First-principles data

Calculations on HfZr3O8 (I-42m) with PBE0 yield a static relative permittivity of 55.